DFT results

formula & symmetry & case & functional & remark & surface formation energy [J/m²] & experimental value \\
\hline
R-Nb$_{2}$O$_{5}$ & - & (100) face, film thickness 6.4 Å & DFT-PBEsol & - & 0.79 & - \\
orthorhombic CoNiB & Ima2, No. 46 & (010) face, film thickness 7.4 Å & MACE-MPA-0 (machine-learned potential) & - & 3.09 & - \\
trigonal CaMgTe$_{2}$ & P3m1, No. 156 & (11$\bar{2}$0) face, film thickness 9.5 Å & PET-OMAD-S (machine-learned potential) & - & 0.29 & - \\
SrNiO2 & Cmcm & (001) surface, 7.4 Å film & DFT-r2SCAN & doubtful: it includes the strain energy of another functional's geometry & 0.90 & - \\
L12 Fe$_{3}$Ni & - & (111) face, film thickness 8.0 Å & DFT-PBE & doubtful: it includes the strain energy of another functional's geometry & 2.12 & - \\
rock-salt LaSb & Fm$\bar{3}$m, No. 225 & (001) face, film thickness 9.8 Å & MACE-MPA-0 (machine-learned potential) & - & 0.48 & - \\
monoclinic Cd$_{2}$ZnS$_{3}$ & C2, No. 5 & (100) face, film thickness 18.0 Å & Stillinger-Weber (force field) & - & 1.01 & - \\
RbSO2F & P21/m & (001) facet, 13.6 Å film & DFT-PBEsol & - & 0.07 & - \\
B2 AlRu & Pm$\bar{3}$m, No. 221 & (110) face, film thickness 10.6 Å & DFT-PBE & - & 2.27 & - \\
rhombohedral HfTaC$_{2}$ & R$\bar{3}$m, No. 166 & (11$\bar{2}$0) face, film thickness 4.8 Å & DFT-PBE & doubtful: it includes the strain energy of another functional's geometry & 3.77 & - \\
monoclinic MgSiO$_{3}$ & C2/m, No. 12 & (100) face, film thickness 15.5 Å & DFT-PBE & doubtful: it includes the strain energy of another functional's geometry & 0.86 & - \\
B2 MgAu & Pm-3m & (110) surface, 9.3 Å film & DFT-PBEsol & doubtful: it includes the strain energy of another functional's geometry & 0.98 & - \\
orthorhombic CoNiGeSi & Pmn2$_{1}$, No. 31 & (010) face, film thickness 5.3 Å & DFT-PBE & - & 1.95 & - \\
tetragonal SiS2 & I-42d & (110) surface, 10.0 Å film & PBE+D3(BJ) & doubtful: it includes the strain energy of another functional's geometry & 0.75 & - \\
rock-salt TiC & Fm-3m & (001) surface, 13.0 Å film & MEAM (force field) & - & 2.97 & TiC (Fm-3m): mean surface energy = 1.19 J/m² (polycrystal) \\
Pd & Fm-3m & (110) surface, 12.5 Å film & revPBE & doubtful: it includes the strain energy of another functional's geometry & 1.43 & Pd (fcc, Fm-3m): mean surface energy = 2.1 J/m² \\
hexagonal HfSiC$_{2}$ & P6$_{3}$mc, No. 186 & (11$\bar{2}$0) face, film thickness 5.0 Å & DFT-PBE & - & 1.62 & - \\
geikielite (MgTiO$_{3}$) & - & (0001) face, film thickness 13.9 Å & DFT-PBEsol & - & 1.10 & - \\
RuCoZnGe & F-43m & (110) surface, 4.1 Å film & MACE-MPA-0 (machine-learned potential) & - & 1.33 & - \\
Na2MnCl4 & Pbam & (010) surface, 11.7 Å film & revPBE & doubtful: it includes the strain energy of another functional's geometry & 0.20 & - \\
CsCl-type ZrRu & - & (110) face, film thickness 13.7 Å & DFT-PBE & doubtful: it includes the strain energy of another functional's geometry & 2.07 & - \\
tetragonal HfZr$_{2}$N$_{3}$ & I4/mmm, No. 139 & (110) face, film thickness 6.9 Å & PET-OMAD-S (machine-learned potential) & - & 1.42 & - \\
In2AlAs3 & Imm2 & (010) surface, 18.9 Å film & WC & doubtful: it includes the strain energy of another functional's geometry & 0.58 & - \\
hexagonal Ti & P6/mmm, No. 191 & (0001) face, film thickness 6.5 Å & DFT-PBE & doubtful: it includes the strain energy of another functional's geometry & 1.89 & Ti (phase not stated): mean surface energy = 1.7 J/m² (high temperature, printed temperature unit doubtful) \\
tetragonal Fe$_{2}$CoNi & I$\bar{4}$m2, No. 119 & (100) face, film thickness 6.9 Å & MEAM (force field) & - & 2.30 & - \\
tetragonal Hf$_{3}$CN$_{2}$ & I4/mmm, No. 139 & (110) face, film thickness 4.6 Å & DFT-PBE & - & 1.66 & - \\
orthorhombic SrPtIn$_{2}$ & Cmcm, No. 63 & (001) face, film thickness 4.0 Å & DFT-PBE & - & 0.81 & - \\
FeAl & Pm-3m & (110) surface, 6.1 Å film & MACE-MPA-0 (machine-learned potential) & - & 1.84 & - \\
orthorhombic NiAl$_{2}$ & Immm, No. 71 & (001) face, film thickness 4.0 Å & DFT-PBEsol & doubtful: it includes the strain energy of another functional's geometry & 1.73 & - \\
hcp Pb & P63/mmc & (0001) surface, 11.7 Å film & LDA (VWN) & doubtful: it includes the strain energy of another functional's geometry & 0.38 & Pb (Fm-3m): mean surface energy = 0.62 J/m² (high temperature, near melting point) \\
trigonal LaLuO$_{3}$ & P3m1, No. 156 & (11$\bar{2}$0) face, film thickness 7.5 Å & DFT-PBEsol & doubtful: it includes the strain energy of another functional's geometry & 1.09 & - \\
α-quartz SiO$_{2}$ & - & (0001) face, film thickness 12.7 Å & DFT-r2SCAN & doubtful: it includes the strain energy of another functional's geometry & 2.58 & SiO2 (quartz, P3121): mean surface energy = 0.78 J/m² (powder) \\